Computed values

r2SCAN gives Hf substituting for Bi in Ba2ScBiO6 (space group Fm-3m) (1 in 4) (remark: doubtful) a net spin moment of the cell of 0.328 μB and a largest spin moment on one atom of 0.026 μB.